Calculated properties

Q: What does GGA-PBEsol give for InGa4P2As3 (space group R3m)?
A: The volume is 22.7 Å³ per atom.

Q: What does PET-MAD-S 1.6 (machine-learned potential) give for MgHgTe2 (space group C2/m)?
A: The volume is 31.2 Å³ per atom.

Q: What does PET-OMat-S+D3(BJ) (machine-learned potential) give for BeMg3SeTeS2 (space group Cm) (+1.6% axial strain in the [010] direction)?
A: The volume is 23.2 Å³ per atom.

Task: estimate the PET-OMAD-S (machine-learned potential) result for TiGa3N4 (space group Pm-3m).
Answer: volume 9.5 Å³ per atom